Calculated properties

heterobilayer of antiparallel GaSe-type InS stacked on ZrSe2 in the AbC BaaB configuration, stacking listed bottom to top, anions in uppercase, layers strained to a common in-plane lattice constant by optB86b-vdW (remark: not checked against measurements; sensitive to the choice of valence shells) -> energy relative to AbC AccA stacking 13.08 meV per unit cell, spacing of the atomic planes bounding the van der Waals gap 3.053 Å
bilayer of GaSe-type GaInSe2 (Se-Ga-In-Se from the bottom) on ZrSe2 in AbC BaaB stacking, stacking listed bottom to top, anions in uppercase, layers strained to a common in-plane lattice constant by HSE06-D3(BJ) on r2SCAN+rVV10 geometries (remark: not checked against measurements; sensitive to the layer spacing, which this method didn't relax) -> energy relative to AbC AccA stacking 17.06 meV per unit cell
antiparallel bilayer of GaSe-type AlSe on PtSe2 with its upper layer shifted 5/12 of the cell's long diagonal from AbC CbbC stacking, A/B/C positions listed from the lowest plane, anions capitalized, commensurate cell from straining to a common lattice, AbC AccA is at 1/3 by r2SCAN+rVV10 (remark: not checked against measurements) -> energy relative to AbC AccA stacking 8.60 meV per unit cell, spacing of the atomic planes bounding the van der Waals gap 3.300 Å, potential step (top vacuum minus bottom vacuum) 205.8 mV
a bilayer of GaSe-type GaInS2 (S-Ga-In-S from the bottom) on PtSe2 with its upper layer shifted 5/12 of the cell's long diagonal from AbC CbbC stacking, sites lettered from the bottom, anions in capitals, strained to a common lattice, AbC AccA is at 1/3 by r2SCAN+rVV10 (remark: not checked against measurements) -> energy relative to AbC AccA stacking 10.05 meV per unit cell, spacing of the atomic planes bounding the van der Waals gap 3.180 Å, potential step (top vacuum minus bottom vacuum) -293.2 mV
bilayer of GaSe-type Ga2SSe (Se-Ga-Ga-S from the bottom) on PtSe2 in AbC CbbC stacking, stacking listed bottom to top, anions in uppercase, layers strained to a common in-plane lattice constant by r2SCAN+rVV10 (remark: not checked against measurements) -> energy relative to AbC AccA stacking 72.77 meV per unit cell, spacing of the atomic planes bounding the van der Waals gap 3.891 Å, potential step (top vacuum minus bottom vacuum) -154.1 mV
bilayer of GaSe-type Ga2SeTe (Te-Ga-Ga-Se from the bottom) on SnSe2 midway between AbC AccA and AbC BaaB stacking, stacking listed bottom to top, anions in uppercase, layers strained to a common in-plane lattice constant by LDA (remark: not checked against measurements; rough, as the gap is nearly or fully closed) -> energy relative to AbC AccA stacking 32.41 meV per unit cell, spacing of the atomic planes bounding the van der Waals gap 3.203 Å, potential step (top vacuum minus bottom vacuum) 150.8 mV